formula, system, theory, remark, bonded O–Ru distance [Å], oxygen–gallium bond distance to the adsorbate [Å]
"Ru(0001), with a quarter layer of O in hcp hollows (2×2)", "surface O atom (bonded to 3 Ru, and to Ga of the adsorbate; level with the adsorbate-free surface's top heavy atom) beside intact adsorbed GaEt3, coverage 0.99 per nm²", r2SCAN+rVV10, "at best metastable, as a reacted form is lower", 2.04, 2.06